Calculated properties

DFT-r2SCAN run on LaYNi4In2 (space group #25) (remark: metallic, and in good metals electrons carry most of the heat) finished: bulk modulus divided by modulus of rigidity = 2.31, longitudinal speed of sound = 4.27 km s⁻¹, shear wave velocity = 2.24 km s⁻¹, average sound speed v_avg = 2.50 km s⁻¹, Θ_D = 282 K, κ_min = 0.70 W/m-K
r²SCAN+U run on KFeIrO6 (space group #5) finished: magnetic moment = 0.00 μB/atom